Simulation summary

Gd2FeOs3 (R-3m, rhombohedral) was studied in r2SCAN meta-GGA, where its formation energy equals -0.23 eV/atom.
Within r2SCAN meta-GGA, Ag5(AsO4)2 (P-4, tetragonal) is found to have a largest atomic moment of 0.19 μB, a magnetisation of 0.05 T, a size of the spin polarisation at Fermi level of 65 % and a lead of parallel spins over the best other order of 9 meV per magnetic atom.